DFT results

Crystal	System	Method	Remark	Result
Mo(CO)6 on hydroxylated α-cristobalite SiO2(101) with 4.9 Q3 silanols per nm²	molecular adsorption, coverage 0.61 nm⁻²	r2SCAN+rVV10	-	substrate deformation energy E_def,sub 0.02 eV; deformation energy of the adsorbate 0.01 eV; interaction energy of the deformed adsorbate and surface -0.59 eV; nonlocal dispersion component of E_ads -0.37 eV
adsorbed HfCl4 on Si(110):H with every surface Si site bearing one H	molecular adsorption, coverage 0.80 nm⁻²	r2SCAN+rVV10	-	substrate deformation energy E_def,sub 0.01 eV; deformation energy of the adsorbate 0.01 eV; interaction energy of the deformed adsorbate and surface -0.39 eV; nonlocal dispersion component of E_ads -0.27 eV; zero-point vibrational energy difference upon adsorption 0.01 eV; highest adsorbate harmonic frequency 396 cm-1
cyclohexene adsorbed on hydroxylated α-Al2O3(0001), with 15.3 bridging OH per nm²	coverage 0.73 per nm², intact	r2SCAN+rVV10	-	substrate deformation energy E_def,sub 0.04 eV; deformation energy of the adsorbate 0.01 eV; interaction energy of the deformed adsorbate and surface -0.63 eV; nonlocal dispersion component of E_ads -0.34 eV
GeH4 adsorbed on fluorinated monoclinic HfO2(001), with 7.6 bridging F per nm²	coverage 0.95 per nm², intact	r2SCAN+rVV10	one of several forms of this termination; the surface is metastable, as it has a lower form	substrate deformation energy E_def,sub 0.05 eV; deformation energy of the adsorbate 0.02 eV; interaction energy of the deformed adsorbate and surface -0.52 eV; nonlocal dispersion component of E_ads -0.20 eV; zero-point vibrational energy difference upon adsorption 0.05 eV; highest adsorbate harmonic frequency 2214 cm-1